Computed values

r2SCAN run on ThSiSe (space group I4/mmm) finished: bulk modulus = 95 GPa
r2SCAN run on AgBi5Nb4O18 (space group Cm) finished: bulk modulus = 67 GPa
r2SCAN run on rhombohedral Ba2AlRuO6 (space group R-3m) finished: bulk modulus = 137 GPa
r2SCAN run on LaRh2Pt (space group R-3m) finished: bulk modulus = 165 GPa